Simulation summary

formula	system	theory	remark	mean anion–cation relative displacement [Å]	mean effective charge of an anion over its switching displacement [e]
wurtzite AlN alloyed with Mg and Sn at 16.7% and 16.7% of the cation sites, respectively	stress-free, one quasi-random Al32Mg8Sn8N48 cell, uniform polarization reversal through the layered hexagonal structure	r²SCAN+rVV10	-	1.212	-2.98
Sr-doped polar orthorhombic Hf₀.₅Zr₀.₅O₂ (Pca2₁) with Sr on 3.12% of cation sites and charge-compensating vacancies on 1.56% of O sites	(111) film at -2% biaxial strain, one quasi-random Zr16Hf15SrO63 cell, uniform polarization reversal through the tetragonal structure	r²SCAN+rVV10	the tetragonal structure is distorted	0.556	-1.97